Formula  Symmetry  Case  Functional  Remark  Defect formation energy [eV]
marcasite-type RuSb2  Pnnm  neutral Sb interstitial, 24-atom cell, Sb-rich  PBE  -  4.55
CsGaS2-mC16  C2/c  neutral Cs vacancy (VCs), 32-atom supercell, referenced to the pure elements  PBE  -  3.65
Sn3SSeTe  P3m1  neutral Se self-interstitial (Se_i), 24-atom supercell, referenced to the pure elements  WC  -  2.26
Si3GeSn2  P1  neutral Sn-on-Si antisite (site 4 of 6), 24-atom cell, from the pure elements  LAK  doubtful: it includes the strain energy of another functional's geometry  0.31
YScTa2O8  P2  neutral Sc antisite on the Ta site (ScTa) (site 2 of 2), 24-atom supercell, referenced to the pure elements  vdW-DF-cx  doubtful: it includes the strain energy of another functional's geometry  3.88
Sr2SnS4  Ama2  neutral Sr vacancy (VSr) (8-fold site), 28-atom supercell, referenced to the pure elements  r²SCAN  -  7.91
Ti2CoNiSi8  Cmmm  neutral Ni-on-Si antisite (next to 2 Co, 4 Si and 2 Ti), 24-atom cell, from the pure elements  PBE  -  0.82
TiSi (titanium monosilicide)  Cmmm  neutral Si vacancy (VSi), Si-rich chemical potentials, 32 atoms per supercell, biaxial ε_∥ = +0.8% in (010)  PBEsol  -  2.25
In5PAs4  Cm  neutral Cu at an interstitial site (Cu_i), 30-atom supercell, referenced to the pure elements  r²SCAN  doubtful: the cell, or its vacuum, may be too small for this result  1.74
Fe2CoNi5  Pmmm  neutral Ni vacancy (site 4 of 4), 32-atom cell, from the pure elements  PBE  -  1.92
2H-CuGaO2  P63/mmc  neutral Ga vacancy, 32-atom cell, from the pure elements  PBEsol  -  6.86
TiMoN2  P3m1  neutral Mo vacancy (VMo) (site 1 of 2), 32-atom supercell, referenced to the pure elements  PBE  doubtful: it includes the strain energy of another functional's geometry  1.66
GeSiN2O  Cm  neutral Ge antisite on the Si site (GeSi), 30-atom supercell, referenced to the pure elements  PBEsol  -  2.83
CoNi3Si8  Pm-3m  neutral Si vacancy (VSi), 24-atom supercell, referenced to the pure elements  PBEsol  -  1.78
PtNi3Ge2Si2  Pm  neutral Si antisite on the Ni site (SiNi) (site 1 of 3), 32-atom supercell, referenced to the pure elements  r²SCAN  doubtful: it includes the strain energy of another functional's geometry  2.60
WMoTe4  P-6m2  neutral Te vacancy (next to 3 W), 24-atom cell, from the pure elements  rev-vdW-DF2  -  2.83
Hf3ZrNb4N8  P-6m2  neutral Zr antisite on the Hf site (ZrHf), 32-atom supercell, referenced to the pure elements  PBEsol  -  -0.12
Mg2HgSeTe2  I-4m2  neutral Hg antisite on the Mg site (HgMg), +2.4% biaxial strain in the (001) plane of the ordered structure, 30-atom supercell, referenced to the pure elements  SevenNet-0 (machine-learned potential)  -  1.74
Hf2Zr2N3  R3m  neutral N vacancy (VN) (site 3 of 3), 28-atom supercell, referenced to the pure elements  PET-OMAD-S (machine-learned potential)  -  3.31
O3-sodium cobalt oxide  R-3m  neutral Co vacancy (VCo), 28-atom supercell, referenced to the pure elements  r²SCAN  doubtful: it includes the strain energy of another functional's geometry  4.32
3C-SiC  F-43m  neutral Si vacancy, 32-atom cell, Si-rich  PBE  doubtful: it includes the strain energy of another functional's geometry  7.69
Hf2Zr2C3  R3m  neutral Hf vacancy (VHf) (site 1 of 2), 28-atom supercell, referenced to the pure elements  PET-MAD-S 1.6 (machine-learned potential)  -  7.02
CoNiSi4  R-3m  neutral Si antisite on the Ni site (SiNi), 24-atom supercell, referenced to the pure elements  RPBE  doubtful: it includes the strain energy of another functional's geometry  3.25
rock-salt hafnium nitride  -  neutral N vacancy (VN), N-rich case, periodic cell with 32 atoms  PW91  doubtful: it includes the strain energy of another functional's geometry  3.16